First-principles data

compound, symmetry, case, functional, work function [eV]
Hf-Zr-Co-Ni compound HfZrCoNi, Amm2, "(110) surface plane, 5.0 Å film", vdW-DF2, 3.65
Co-Pt-Zn compound Co4Pt5Zn, P4/mmm, "(110) surface plane, 7.6 Å film", DFT-PBEsol, 5.15